First-principles data

compound  space group  case  theory  remark  ¹³C isotropic hyperfine parameter a_iso [MHz]  dipolar part of the ¹³C hyperfine interaction, (A∥ − A_iso)/2 [MHz]
4H-SiC  P63mc  interstitial Ni, 4H polytype, charge +2, spin 1, about C3v symmetry, nucleus: C with 4 Si at 1.88 to 1.90 Å, 5.0 Å from the atom with the most spin, mean of 6 alike  r²SCAN on HSE06 geometries  in a test radical the isotropic part was over 25% off the all-electron value  1.85  0.36